DFT results

stannous fluoride in Fm3̄m, (111) slab, 6.7 Å thin film; DFT-PBEsol; valence band maximum below the vacuum level: 5.5 eV
ScCuS2 in P3m1, (11-20) surface, 9.4 Å film; DFT-HSE06; valence band maximum below the vacuum level: 5.6 eV
monoclinic lanthanum tantalate, (001) slab, 3.8 Å thin film; DFT-PBEsol; valence band maximum below the vacuum level: 5.8 eV
lead selenide in Cmcm, two-dimensional structure, number of layers: 2; DFT-PBE; valence band maximum below the vacuum level: 4.4 eV
CdPbSSe in R3m, (112̄0) slab, 8.1 Å thin film; DFT-PBE; valence band maximum below the vacuum level: 4.9 eV
Ga₂Al₃As₄Sb in R3m, (112̄0) slab, 6.1 Å thin film; DFT-r2SCAN; valence band maximum below the vacuum level: 5.3 eV
tetragonal zirconia, (100) slab, 9.0 Å thin film; HSE06@PBE; valence band maximum below the vacuum level: 6.3 eV
rock-salt NaBr in Fm-3m, (001) surface, 11.8 Å film; PBE+D3; valence band maximum below the vacuum level: 6.4 eV
InBiBr₆, two-dimensional structure; DFT-PBEsol; valence band maximum below the vacuum level: 7.1 eV
NbMoReS₆, two-dimensional structure; DFT-r2SCAN; valence band maximum below the vacuum level: 5.8 eV
BaSrO2 in P4/mmm, (110) surface, 10.9 Å film; WC; valence band maximum below the vacuum level: 2.5 eV
Bi3SbTe6, neutral Te vacancy (site 1 of 6) in a sheet, 20-atom cell; DFT-PBEsol; valence band maximum below the vacuum level: 4.9 eV
AlGa₅Se₃S₃, neutral Se antisite on the Ga site (Se_Ga) (next to 1 Al, 2 S and 1 Se) in a sheet, 36 atoms per supercell; DFT-r2SCAN (remark: doubtful); valence band maximum below the vacuum level: 5.9 eV
SrCd₂P₂, (0001)-cut slab, slab thickness of about 15 Å, indexed in the ordered cell, Cd atoms nearest the surface replaced with Pb; DFT-PBE; valence band maximum below the vacuum level: 3.5 eV
SnGeO₄ in Cmmm, (010) slab, 6.6 Å thin film; DFT-PBEsol; valence band maximum below the vacuum level: 7.7 eV
BSb in F-43m, (110) surface, 7.4 Å film; RPBE; valence band maximum below the vacuum level: 4.6 eV
InAl₂PAs₂ in Imm2, (100) slab, 8.2 Å thin film; PBE+D4; valence band maximum below the vacuum level: 5.4 eV
hafnium titanate in P2₁/m, (010) slab, 5.5 Å thin film; DFT-HSE06; valence band maximum below the vacuum level: 8.5 eV
TiSSe in P6₃mc, two-dimensional structure, number of layers: 2; DFT (LDA) (remark: doubtful); valence band maximum below the vacuum level: 6.3 eV
CdSn₃O₄ in Amm2, two-dimensional structure, number of layers: 2; PBE+D3(BJ) (remark: doubtful); valence band maximum below the vacuum level: 4.9 eV
wurtzite cadmium telluride, (112̄0) slab, 11.7 Å thin film; DFT-PBE; valence band maximum below the vacuum level: 5.4 eV [measured: CdTe (F-43m): ionisation energy 5.8 eV]
HfSiC₂ in P3m1, (112̄0) slab, 5.0 Å thin film; WC; valence band maximum below the vacuum level: 3.7 eV
BGaAlP3 in Imm2, (010) surface, 3.6 Å film; DFT-r2SCAN; valence band maximum below the vacuum level: 5.4 eV
Na5Cl3Br2 in C2/m, (001) surface, 12.8 Å film; PBE+D3; valence band maximum below the vacuum level: 6.6 eV